A surface Mo atom (bonded to 2 O and 10 Mo, and to C of the adsorbate; 1.2 Å below the adsorbate-free surface's top heavy atom; one of 2 alike) beside reacted Mo(CO)6 (split into C5MoO5 (on Mo and O) and CO (on Mo)) on Mo(110)-(2×1) with 0.5 ML of O in threefold hollow sites (surface concentration Γ = 0.89 nm⁻²) was studied in RPBE ΔSCF on r2SCAN+rVV10 geometries (remark: its lab check passed, but had no case like this; other products may be lower), where its Mo 3d5/2 XPS peak position on a Fermi-referenced binding-energy scale calibrated with one measured line equals 228.15 eV and its ΔE_B(Mo 3d5/2) relative to the substrate line equals 0.25 eV.